formula; space group; lab value; method; result
LiTaO3; C2/m; LiTaO3 (LiNbO3 type, R3c): static permittivity 47 (single crystal); r2SCAN+D3(BJ)-ATM; static k value 24.0
YTaO4 (yttrium tantalum oxide); Cmc21; YTaO4 (phase not stated): density 7.5 g/cm³ (Nb-activated phosphor); HSE06; "volumetric mass density 7.015 g/cc; mean distance to the closest neighbouring atom 1.993 angstrom; cell parameter a 3.837 angstrom; lattice constant b 15.24 angstrom; c lattice constant 5.404 angstrom; Y-site bond length averaged over the 9 nearest neighbours 2.587 angstrom"